Calculations on the reaction O-[C5H10F3Si]* + Ru(EtCp)2 → O-Ru(EtCp)* + [C5H10F3Si]EtCp (Ru(EtCp)2 = bis(ethylcyclopentadienyl)ruthenium) at a full inhibitor layer of (dimethylamino)dimethyl(3,3,3-trifluoropropyl)silane (bound by SiMe2(C2H4CF3)(NMe2) + H* → SiC5H10F3* + C2H7N; 0.7 per nm²) on methylated amorphous SiO₂ with 2.8 × 10¹⁴ Si-CH₃/cm² and 1.4 × 10¹⁴ OH/cm² (SiOCH model) (in-plane cell area 1.45 nm², pressure of the gas 10 Pa) with transition-state theory on HSE06-D3(BJ)//r2SCAN+rVV10 (remark: not checked against measurements; a higher saddle may lie on the way; from a constrained structure, not a true saddle; one patch of a glass that a learned potential made; the slab may have a lower form; with estimated vibrations) yield a base-10 logarithm of the unimolecular rate constant from the adsorbed state in s⁻¹ at 250 °C of -20.0.
Calculations on the reaction Ru(tmm)(CO)3 → Ru(tmm)(CO)2* + CO (Ru(tmm)(CO)3 = tricarbonyl(trimethylenemethane)ruthenium) at a full inhibitor layer of 1,2,4-triazole (bound by triazole + NH2* → C2H2N3* + NH3; 3.4 per nm²), less one molecule per cell, on a-Si₃N₄ with an areal density of 4.3 per nm² for NH₂ and 4.3 per nm² for NH (in-plane cell area 1.16 nm², pressure of the gas 10 Pa) with transition-state theory on optB88-vdW//r2SCAN+rVV10 (remark: not checked against measurements; its edge-sharing tetrahedra may be unusually reactive; one patch of a glass that a learned potential made; the slab has a lower form; with estimated vibrations) yield a base-10 logarithm of the unimolecular rate constant from the adsorbed state in s⁻¹ at 250 °C of -4.7.